At the DFT-LDA level, monoclinic LiH3SO (C2/m) (remark: doubtful: it includes the strain energy of another functional's geometry) shows an energy relative to the composition-weighted average of LiH3O2 and LiH3S2 in their C2/m forms of 73.10 meV atom⁻¹.